First-principles data

PBEsol+D3(BJ) gives S<sub>N</sub> (3-fold site) in SrN<sub>6</sub> in Fddd (sublattice concentration 1/36) a net spin magnetisation per cell of 1 Bohr magnetons and a largest local magnetic moment (spin contribution) of 0.331 Bohr magnetons.
HISS gives a neutral N vacancy (site 6 of 8) in Sc2In3Ga3N8 in Cm (32-atom cell) (remark: doubtful) a net spin magnetisation per cell of 0.500 Bohr magnetons and a largest local magnetic moment (spin contribution) of 0.024 Bohr magnetons.